DFT results

*H₂O → *OH + *H on Mo(321) predosed with iodine to 6.3 atoms nm⁻² (surface cell area 1.11 nm²) was studied in harmonic transition-state theory on rev-vdW-DF2 (remark: this method missed its lab check on clean surfaces' barriers), where its decadic logarithm of the forward rate coefficient in s⁻¹ at 200 °C equals 9.5, its decadic logarithm of the forward rate coefficient in s⁻¹ at 300 °C equals 10.0, its decadic logarithm of the forward rate coefficient in s⁻¹ at 400 °C equals 10.4 and its log10 of the reverse rate coefficient in s⁻¹ per surface site at 300 °C, for unit coverages of the reacting species equals -0.3.